DFT results

LaOsAl4 in Pmma, +2.4% biaxial strain in the (010) plane; r²SCAN; N(E) within ~0.4 eV of EF: 0.377 states/eV per atom; direction-averaged in-plane stress σip (positive for tension): 3.268 GPa
NbW2MoS8 in P3m1; HSE; N(E) within ~0.4 eV of EF: 0.169 states/eV per atom
In3TiSn2O6 in C2/m; WC; N(E) within ~0.4 eV of EF: 0.195 states/eV per atom
Mn5FeC2 in Pmn2_1, at p = 4 GPa; GGA-PBEsol; N(E) within ~0.4 eV of EF: 1.130 states/eV per atom
Sc2Ni9Ga in P4/mmm; r²SCAN; N(E) within ~0.4 eV of EF: 0.631 states/eV per atom; spin polarization near EF: -51.38 %; maximum spin magnetic moment on a single atom: 0.397 μ_B
La5As3 in P6_3/mcm, using the La5Sb3 cell parameters; LDA; N(E) within ~0.4 eV of EF: 0.980 states/eV per atom
Co6Ga5Ge in Cmmm, spin-polarized, FM; r²SCAN; N(E) within ~0.4 eV of EF: 0.448 states/eV per atom; spin polarization near EF: 20.71 %; maximum spin magnetic moment on a single atom: 0.639 μ_B
NbS2 in P6_3/mmc, P63/mmc starting geometry; GFN1-xTB (tight binding) (remark: doubtful: it relaxed to a cell whose proportions differ from the given one's by over 8%); N(E) within ~0.4 eV of EF: 0.919 states/eV per atom; elastic modulus C11: 102.7 GPa; elastic modulus C12: 60.00 GPa; elastic modulus C13: 45.43 GPa; elastic modulus C33: 199.9 GPa; elastic modulus C44: -5.92 GPa